At the r2SCAN level, WRu6Al5 (001) (Cmmm, no. 65) (terminated by 3 Al over 3 Ru and, on the other side, terminated by 3 Ru over WAl2) shows a mean specific surface energy of 2.84 J/m2 and a directionally averaged mean tensile surface stress f of 0.9 N/m.